Simulation summary

Within r2SCAN meta-GGA, TaNbAu4 [Cmmm] is found to have a CIE 1976 lightness of 76, a redness (a*) of 11, a b* of 1 and a C* value in CIELAB color space of 11.
Mn2IrS6 [P-1] was studied in r2SCAN+rVV10, where its K/G equals 1.72, its longitudinal wave speed cL equals 3.90 km s⁻¹, its transverse sound velocity equals 2.23 km s⁻¹, its vm equals 2.48 km s⁻¹, its Debye temperature equals 279 K and its minimum lattice contribution to the thermal conductivity equals 0.66 W/m-K.
Within r2SCAN+U+rVV10, Rb2KVCl6 [C2/m] is found to have an atomic volume of 29 Å³ per atom.
Within r2SCAN+U, PbCuCo2F8 [Cmmm] is found to have a Pb 6s orbital occupancy per atom of 1.9, a lead 6s band centre (filled states only, valence band top at zero) of -5.10 eV, a Pb 6p orbital occupancy per atom of 0.6, a lead 6p band centre (filled states only, valence band top at zero) of -4.74 eV, a Cu 3d orbital occupancy per atom of 9.1 and a copper 3d band centre (filled states only, valence band top at zero) of -1.99 eV.
Within r2SCAN meta-GGA, Mg3NiIr2In3 [P-62m] is found to have a nearest-neighbour bond length d(Ni–In) of 2.62 Å, a nearest-neighbour bond length d(Ir–In) of 2.77 Å and a nearest-neighbour bond length d(Mg–Ir) of 2.82 Å.
Within r2SCAN+rVV10, ScTe2 [Cmcm] is found to have a width of the energy range where the principal components of Re ε differ in sign of 0.70 eV and a mean imaginary part of the interband dielectric function from 800 to 2500 nm of 2.7.
La2SnO2Se3 [Pnma] was studied in r2SCAN meta-GGA, where its energy above the convex hull equals 0.0 meV atom⁻¹, its cohesive energy equals 5.34 eV atom⁻¹, its mass density equals 6.15 g/cm^3 and its DFT+SOC formation energy equals -2.293 eV atom⁻¹.
Rb6PbF12 [R-3] was studied in r2SCAN meta-GGA, where its average QTAIM atomic volume of Rb equals 26.3 Å^3, its average QTAIM atomic volume of Pb equals 13.2 Å^3 and its average QTAIM atomic volume of F equals 18.1 Å^3.
Within r2SCAN meta-GGA, Na2Cu2Se3 [C2/m] is found to have a Cu 3d orbital occupancy per atom of 9.7, a DOS-weighted average of E − EF over occupied Cu 3d states of -2.28 eV, a Se 4p orbital occupancy per atom of 4.9 and a DOS-weighted average of E − EF over occupied Se 4p states of -2.97 eV.
Pd8Au2S [P-1] was studied in r2SCAN meta-GGA, where its average QTAIM atomic volume of Pd equals 15.6 Å^3, its average QTAIM atomic volume of Au equals 18.2 Å^3 and its average QTAIM atomic volume of S equals 11.6 Å^3.
CePdAl [P-62m] was studied in r2SCAN meta-GGA, where its Ce 5d projected DOS at the Fermi level (states/eV per Ce atom) equals 0.78, its Ce 4f projected DOS at the Fermi level (states/eV per Ce atom) equals 2.19, its Pd 4d projected DOS at the Fermi level (states/eV per Pd atom) equals 0.16 and its Al 3p projected DOS at the Fermi level (states/eV per Al atom) equals 0.57.
Zr3TiAs2P2 [P3m1] was studied in r2SCAN meta-GGA, where its reflectance at 450 nm equals 44 %, its reflectance at 550 nm equals 48 %, its reflectance at 633 nm equals 50 % and its reflectance at 650 nm equals 50 %.
Within r2SCAN+rVV10, Ba4AuAsO [Cmcm] is found to have a nearest-neighbour bond length d(Ba–O) of 2.62 Å, a nearest-neighbour bond length d(Ba–Au) of 3.17 Å and a nearest-neighbour bond length d(Ba–As) of 3.21 Å.
NaNpVCl6 [P-31c] was studied in r2SCAN+U+rVV10 shifted to the HSE06 gap, where its static refractive index n(0) equals 1.75, its ion-clamped dielectric constant equals 3.06, its index of refraction at 589 nm equals 1.78, its zero-frequency electronic birefringence Δn(0) equals 0.062, its birefringence value (Δn) at λ = 589 nm equals 0.071 and its Abbe number Vd equals 39.
ScCo2Si2 [I4/mmm] was studied in r2SCAN meta-GGA, where its Co NQCC (absolute value) equals 16.8 MHz, its position of the highest-frequency peak in the cobalt NQR spectrum equals 3.60 MHz, its Si-site Vzz equals 1.06 ×10²¹ V/m² and its EFG asymmetry parameter η at the Si site equals 0.00.
Sr2MgBiP [Cmc2_1] was studied in r2SCAN+rVV10, where its density of states effective mass for electrons equals 0.47 m_0, its conduction-band effective DOS at 300 K equals 8.1e+18 cm^-3, its energy separation to the next conduction band equals 1.16 eV, its hole effective mass equals 0.37 m_0, its valence band DOS mass equals 0.46 m_0 and its NV (300 K) equals 7.9e+18 cm^-3.